Calculated properties

| crystal | space group | theory | result |
|---|---|---|---|
| Zr4GeN2 | Cmcm | DFT-r2SCAN | 2p-projected electron count per N site in the occupied bands 4.1; mean energy of the filled nitrogen 2p states measured from the Fermi level -5.03 eV |
| Ca4PdGe3 | Pmm2 | DFT-r2SCAN | Ca 3d projected DOS at the Fermi level (states/eV per Ca atom) 0.44; Pd 4d projected DOS at the Fermi level (states/eV per Pd atom) 0.21; Ge 4s projected DOS at the Fermi level (states/eV per Ge atom) 0.040; Ge 4p projected DOS at the Fermi level (states/eV per Ge atom) 0.43 |
| CaNiGe | P4/nmm | DFT-r2SCAN | elastic stiffness constant C11 139 GPa; elastic stiffness constant C12 26.4 GPa; elastic stiffness constant C13 44.8 GPa; elastic stiffness constant C33 91.9 GPa; elastic stiffness constant C44 35.2 GPa; elastic stiffness constant C66 39.1 GPa |
| Mg2Pd3Sb2 | R3m | DFT-r2SCAN | 4d-projected electron count per Pd site in the occupied bands 9.5; mean energy of the filled palladium 4d states measured from the Fermi level -3.42 eV; 5s-projected electron count per Sb site in the occupied bands 1.7; mean energy of the filled antimony 5s states measured from the Fermi level -9.95 eV; 5p-projected electron count per Sb site in the occupied bands 3.9; mean energy of the filled antimony 5p states measured from the Fermi level -3.71 eV |
| Sr2Ir3PtGa4 | P-4m2 | DFT-r2SCAN | avg. Bader charge (Sr) 1.42 e; avg. Bader charge (Ir) -1.27 e; avg. Bader charge (Pt) -0.96 e; avg. Bader charge (Ga) 0.48 e |
| RbSr2IrO5 | Immm | DFT-r2SCAN | average volume per atom 15.4 Å³/atom |
| CsCuWS4 | P21/m | r²SCAN+rVV10 | avg. Bader charge (Cs) 0.84 e; avg. Bader charge (Cu) 0.52 e; avg. Bader charge (W) 1.75 e; avg. Bader charge (S) -0.78 e |
| Hf4C2TeSe | P-6m2 | DFT-r2SCAN | electronic density of states at the Fermi level N(EF) 0.17 per eV per atom |
| C28H30N4O14S2 | P-1 | r²SCAN+rVV10 | avg. Bader charge (C) 0.30 e; avg. Bader charge (H) 0.29 e; avg. Bader charge (O) -1.31 e; avg. Bader charge (N) -1.34 e; avg. Bader charge (S) 3.39 e |
| MoMnRh6 | P4/mmm | DFT-r2SCAN | magnetic moment per atom 0.00 μB/atom |
| Y6Bi5Te | C2/m | r²SCAN+rVV10 | bare Drude plasma energy 3.00 eV; energy of the lowest plasmon mode 0.74 eV; transparency bandwidth above the plasmon resonance 0.07 eV; solar-weighted absorptance of an optically thick sample 61 %; fraction of daylight transmitted by a 10-nm-thick film 32 %; spectral width of the hyperbolic regime 0.00 eV |
| NaIn4I5 | I4/m | r²SCAN with spin–orbit coupling | spin-splitting energy ΔE (VB) 0.00 meV; valence-band spin-splitting strength αv 0.00 eV Å; conduction-band spin splitting 0.00 meV; CB spin-splitting coefficient α 0.00 eV Å |
| KFeIrO6 | C2 | r²SCAN+U | maximum sphere-projected spin moment 3.19 Bohr magnetons |
| CsNpSn2Br8 | P-1 | DFT-HSE06 | calculated energy gap 2.97 eV |
| Ni5GaAs | P4/mmm | DFT-r2SCAN | average volume per atom 11.9 Å³/atom |
| IrIn6Sb2 | P-62m | r²SCAN+rVV10 | Vzz at the Sb nucleus -6.11 ×10²¹ V/m²; (Vxx − Vyy)/Vzz at the Sb site 0.00; magnitude of e²qQ/h at the Sb site 80.2 MHz; highest ν_NQR(Sb) 24.1 MHz |